tetragonal Rh2Mg2Sr (No. 139), Al_Mg center, 1 in 10; GGA-PBEsol; density of states within about 0.4 eV of the Fermi level: 0.431 states/eV per atom
InGa3N2As2 (Cmm2), C substituting for N, 1 in 8; r²SCAN; substitution energy: 1.4 eV
Mg2Rh3Si (Cmmm), neutral Mg vacancy (next to 6 Mg and 8 Rh), 36-atom cell; GGA-PBEsol; density of states within about 0.4 eV of the Fermi level: 0.321 states/eV per atom
Ni3Cu4 (I4/mmm), neutral Cu vacancy (site 2 of 2), 35-atom cell; r²SCAN; density of states within about 0.4 eV of the Fermi level: 0.805 states/eV per atom; largest spin moment on one atom: 0.692 μB
trigonal RhNiKCl6 (No. 149), neutral Rh_i center, 27-atom cell; GGA-PBEsol; net spin moment of the cell: 5 μB; largest spin moment on one atom: 1.402 μB
tetragonal Pd2La2PAsO2 (No. 99), Sn_As center, 1 in 4; AM05; density of states within about 0.4 eV of the Fermi level: 0.370 states/eV per atom
Nb2Co3Al (P63/mmc); HSE (remark: doubtful: it includes the strain energy of another functional's geometry); formation energy: 0.1 eV/atom
orthorhombic ordered Na0.125Li0.875O (No. 44); MACE-MPA-0 (machine-learned potential); highest zone-centre vibration of the computed cell: 856.0 cm⁻¹; energy of mixing from LiO and NaO in the P42/mnm structure: 17.97 meV/atom
cubic In2Au (No. 225), Y_Au center, 1 in 8; AM05 (remark: doubtful); density of states within about 0.4 eV of the Fermi level: 0.367 states/eV per atom
orthorhombic Zn4CdMgTe6 (No. 25); r²SCAN; lattice constant a: 4.405 Å; lattice constant b: 4.405 Å; lattice constant c: 18.84 Å
monoclinic Ni3TlO6 (010) (No. 12), 4.2 Å film; r²SCAN; calculated band gap: 0.0 eV
monoclinic Mo2TaSe6 (No. 8), two-dimensional crystal, 1 layer; r²SCAN+D3(BJ); density of states within about 0.2 eV of the Fermi level: 0.444 states/eV per atom
LaPt2B2C (I4/mmm), (100) surface, 9.6 Å film; r²SCAN; density of states within about 0.2 eV of the Fermi level: 0.370 states/eV per atom
orthorhombic Zr3PAs (No. 63); r²SCAN; formation energy: -1.1 eV/atom
trigonal IrZrAs (No. 157), neutral v_As center (next to 6 Ir and 3 Zr), 27-atom cell, from the pure elements; GGA-PBEsol; formation energy: 0.3 eV
tetragonal BiCa2As (110) (No. 123), 5.0 Å film; r²SCAN (remark: doubtful); density of states within about 0.2 eV of the Fermi level: 0.329 states/eV per atom